Calculated properties

## hydrolysis of the Si–O bond of Si(CH₃)(OH)₂-OSiH₃ (a low-k organosilicate cluster model) in aqueous solution, 1 further explicit water, in pure water, direct path with no adduct
LC-ωPBE-D3(BJ)/SMD//B3LYP-D4 results
remark: this method missed its lab check
Gibbs energy of activation at 25 °C taken as the largest increase from the reactants or any preceding minimum: 128.3 kJ/mol
lg(k/s⁻¹) per bond from Eyring theory in pure H2O at 25 °C: -9.7